DFT results

GGA-PBEsol predicts that ordered Si$_{0.5}$Ge$_{0.5}$ in #51 ((100) biaxial strain, ε = -3%) has an energy relative to the unstrained structure of 22.94 meV atom⁻¹ and a mean in-plane stress σ$_∥$ (positive = tensile) of -5.517 GPa.

GGA-PBE gives InAlO3 in R3c (+1% biaxial strain in the (0001) plane) a calculated band gap E$_g$ of 2.18 eV.

GGA-PBE gives AlInScN$_3$ in #156 a hole effective mass (harmonic mean over directions) of 0.707 m₀.

GGA-PBEsol gives Sn$_3$Sr$_2$BaO$_9$ in #123 ((001) biaxial strain, ε = -0.8%) a calculated band gap E$_g$ of 1.24 eV.

MACE-MPA-0 (machine-learned potential) predicts that LiSbO$_2$ in #166 has an elastic constant C$_{44}$ of 30.74 GPa, a Poisson's ratio (Voigt–Reuss–Hill average) of 0.397, a longitudinal sound velocity v$_l$ (polycrystalline) of 4.487 km/s, a speed of sound (shear waves, polycrystal) of 1.858 km/s and a Θ$_D$ (elastic) of 266.1 K.

DFT-LDA gives Ge$_2$CO$_2$ in #119 ((001) biaxial strain, ε = -3%) a V/N of 11.2 Å³ per atom.

GGA-PBEsol predicts that Ni$_2$RhFe in #216 has an enthalpy of formation of 0.08 eV/atom.

GGA-PBE gives AlGa$_2$As$_3$ in #146 a V/N of 23.7 Å³ per atom.

PBE+D3 gives ordered In$_{0.5}$Ga$_{0.5}$S in #164 a hole effective mass (harmonic mean over directions) of 0.321 m₀.

PBE+U gives CaFeCoO4 in Pmmn a V/N of 11.7 Å³ per atom.

GGA-PBE predicts that Sr2Mn6As5 in I4/mmm has a V/N of 19.9 Å³ per atom.

GGA-PBEsol predicts that NbTaO$_5$ in #6 ((001) biaxial strain, ε = -0.8%) has a largest Nb–ligand distance in the first coordination shell of 2.251 Å and a strain along the (001) plane normal of 0.548 %.